First-principles data

formula; symmetry; case; functional; average volume per atom [Å³ per atom]
tetragonal GeSi2; I-4m2, no. 119; uniaxial strain ∥ [001]: +1.2%; DFT (LDA); 20.6